Calculated properties

Calculations on In substituting for Sn in SnGe4 (space group C2/m) (1 in 6) with DFT (LDA) yield a density of states within about 0.4 eV of the Fermi level of 0.133 states/eV per atom. With hybrid DFT (HSE06), we obtain for a neutral C interstitial in PdCu (space group R-3m) (32-atom cell) a density of states within about 0.4 eV of the Fermi level of 0.296 states/eV per atom. With r2SCAN+rVV10, we obtain for TaWMo2Co12 (space group P-6m2) a density of states within about 0.4 eV of the Fermi level of 0.640 states/eV per atom, a spin polarisation near the Fermi level of -4.62 % and a largest spin moment on one atom of 0.726 μB. Calculations on Co substituting for Ni in BaIrNiSi2 (space group I-4m2) (1 in 5) with OFR2 yield a density of states within about 0.4 eV of the Fermi level of 0.493 states/eV per atom.